{"formula": "HCOOH* → HCOO* + H* on acac-precovered Rh(211) (1.7 acac/nm²)", "case": "1.78 nm² cell, acac: acetylacetonate", "xc": "r²SCAN+rVV10//rev-vdW-DF2", "remark": "the same calculation in rev-vdW-DF2 missed its lab check on clean surfaces' barriers; any barrier to entering the layer is left out; the slab's lower magnetic state isn't used", "Ea,app (from the gas-phase reactant) [eV]": -0.84}